Compound & Case & Method & Remark & log10 of the probability of reaction per impinging gas molecule at 300 °C, provided the layer does not block it \\
\hline
reaction MoH2(EtCp)2* → MoH2(EtCp)* + (EtCp)* on Mo(110) precovered with 1.7 (EtCp) per nm² & supercell area of 1.75 nm² & harmonic transition-state theory on rev-vdW-DF2 & this method missed its lab check on clean surfaces' barriers; only an estimate, as no saddle converged; may be too fast, as any rise to the separated fragments isn't counted & 0.0 \\
reaction Ru(cymene)(chd)* → Ru(cymene)* + chd* on Ru(10-15) precovered with 5.9 O per nm² & 1.69 nm² cell, chd: 1,3-cyclohexadiene, cymene: p-cymene & harmonic transition-state theory on rev-vdW-DF2 & this method missed its lab check on clean surfaces' barriers; the barrier may be far too high, as the path may not begin at the reactant's lowest pose; the layer rearranges into a higher form than its reference, and a lower one may exist; the search may have missed a lower arrangement of the layer; may be too fast, as any rise to the separated fragments isn't counted & 0.0 \\